First-principles data

At the BEEF-vdW level, the (100) surface of UCu2Ge2 (I4/mmm) (4.0 Å thin film) shows a density of states within about 0.2 eV of the Fermi level of 1.179 states/eV per atom, a spin polarisation near the Fermi level of 68.13 % and a largest spin moment on one atom of 2.559 μB.

At the hybrid DFT (HSE06) level, Hf2PdCu2 (P4/mbm) shows a density of states within about 0.2 eV of the Fermi level of 0.573 states/eV per atom.

At the BEEF-vdW level, the (11-20) surface of SrAg2Zn (R-3m) (6.8 Å thin film) shows a density of states within about 0.2 eV of the Fermi level of 0.463 states/eV per atom.

According to HSE12s, Ti3WRu4 (R-3m) has a density of states within about 0.2 eV of the Fermi level of 0.507 states/eV per atom.